Simulation summary

* fluorinated monoclinic HfO2(-111), with 18.3 F per nm², reaction HfCl3* + F* + HCl(g) → HfCl4* + HF(g) at a top Hf atom (originally bonded to 6 F; already out on the surface, 6.3 Å from its lattice site), in a rebuilt form of the surface, 1.31 nm² cell: HSE06-D3(BJ)//r2SCAN+rVV10 (remark: not checked against measurements; a state may be metastable; includes a rearrangement of the surface; the surface has many rebuilt forms, and lower ones may exist; the surface is metastable, as it has a lower form) ΔE_uptake of the ligand 0.36 eV
* fivefold site on the (01-12) surface of GaF3, reaction Ga* + F* + CH3SH(g) → Ga(SCH3)* + HF(g) at a top Ga atom (originally bonded to 5 F), 2.01 nm² surface cell: RPBE//r2SCAN+rVV10 (remark: not checked against measurements) ΔE_uptake of the ligand 0.14 eV
* adatom on Ni(111), reaction NiCl2* + PMe3(g) → NiCl2(PMe3)* at the added Ni atom (originally bonded to 3 Ni), 1.30 nm² surface cell: RPBE//r2SCAN+rVV10 (remark: not checked against measurements; a state may be metastable) ΔE_uptake of the ligand -0.72 eV
* YF3(010) with one added YF3 unit, reaction YCl2* + F* + SiCl4(g) → YCl3* + SiFCl3(g) at the added Y atom (originally bonded to 6 F), 1.66 nm² cell: ωB97M-V//r2SCAN+rVV10 (remark: not checked against measurements; a state may be metastable) ΔE_uptake of the ligand -0.31 eV